Calculated properties

Formula	Space group	Case	Method	Remark	Result
SnGaNi	F4̄3m, no. 216	Snᵢ[0], 24-atom supercell, referenced to the pure elements	DFT-HSE06	doubtful: it includes the strain energy of another functional's geometry	formation energy 3.1 eV
(101̄0) Al₃As₂Sb surface	P6₃mc, no. 186	7.1-Å-thick slab	DFT-r2SCAN	-	surface energy 0.6 J/m²
GaIn₃La₄O₁₂	P1̄, no. 2	-	SevenNet-l3i5 (machine-learned potential)	-	formation energy -2.5 eV per atom
MnCaGe₂O₇	C2, no. 5	Mn_Ge[0], 33-atom supercell, referenced to the pure elements	DFT-r2SCAN	-	formation energy 0.3 eV
Hf3Zr2S8Te2	P-3m1	-	HSE06+D3(BJ)	-	density of states within about 0.4 eV of the Fermi level 0.182 states/eV per atom
AgMgSe₂O₆	C2/m, no. 12	Oᵢ[0], 30-atom host supercell	DFT-HSE06	-	density of states within about 0.4 eV of the Fermi level 0.162 states/eV per atom
VTa₂Na₉Te₁₂	P3m1, no. 156	-	DFT-PBEsol	-	theoretical band gap 0.4 eV
PdRb₂Br₃I	Amm2, no. 38	-	DFT-r2SCAN	-	mean electron effective mass 0.82 electron masses
ScHf4Rh5	P4/mmm	-	OFR2	doubtful: it includes the strain energy of another functional's geometry	formation energy -0.9 eV per atom
manganese disulfide	P6₃mc, no. 186	two-dimensional (2D) nanosheet, 4 monolayers	rev-vdW-DF2	-	net magnetic moment 0.9 μB per atom
Ag₄LaMg₅	P4/mmm, no. 123	Agᵢ[0], 40-atom host supercell	DFT-r2SCAN	-	density of states within about 0.4 eV of the Fermi level 0.376 states/eV per atom
Cu₅AgPt₄	P4/mmm, no. 123	-	DFT-r2SCAN	-	formation energy -0.1 eV per atom
CrZnScO₄	Imma, no. 74	S_O (next to 2 Cr, 1 Sc and 1 Zn), 1/16 substitution	DFT-r2SCAN	-	net spin moment of the cell 0.000 μB; largest spin moment on one atom 2.802 μB
monoclinic zirconium oxide	-	Na_Zr, 1/8 substitution	DFT-PBEsol	-	substitution energy 11.8 eV
Zn₃Ni₂Pd₂	R3̄m, no. 166	-	DFT-r2SCAN	doubtful: it includes the strain energy of another functional's geometry	formation energy -0.3 eV per atom
Cu₂CaO₃	Pmmn, no. 59	Rh_Cu, Rh doping level: 12.5%	DFT-r2SCAN	-	lattice constant a 4.042 Å; lattice constant b 10.29 Å; lattice constant c 3.589 Å; mean distance from the doped site to its 4 nearest neighbours 2.011 Å; change in volume per atom 2.331 %
(100) ordered Hf₀.₄Zr₀.₆C surface	C2/m, no. 12	19.0-Å-thick slab	SG4	-	density of states within about 0.2 eV of the Fermi level 0.321 states/eV per atom
thortveitite (scandium disilicate)	-	Re_Sc, 1/8 substitution	DFT-HSE06	-	substitution energy 8.7 eV
(100) GaInSSe surface	Pmn2₁, no. 31	5.8-Å-thick slab	DFT-PBEsol	-	ionization potential 5.5 eV
Mo₃TaS₇Se	P3m1, no. 156	P_Se, 1/4 substitution	r2SCAN+D3(BJ)	-	lattice constant a 3.226 Å; lattice constant c 24.59 Å; mean distance from the doped site to its 3 nearest neighbours 2.404 Å; change in volume per atom -0.597 %
ordered BaMg₀.₂₅Cd₀.₇₅	Im3̄m, no. 229	-	DFT-HSE06	-	theoretical band gap 0.0 eV
Pt₄Ag₃	I4/mmm, no. 139	-	MACE-MPA-0 (machine-learned potential)	-	volume 17 Å³ per atom
V6IrAu	Pm-3	-	DFT-PBEsol	-	volume 14 Å³ per atom
PtCu2	-	(001) film, about 11 Å thick, with Ag for the outermost Cu	DFT-PBEsol	-	mean distance to the nearest neighbour 2.580 Å; height between the outermost atoms 9.856 Å; distance from a replaced site to the nearest atom of the rest of the film 2.636 Å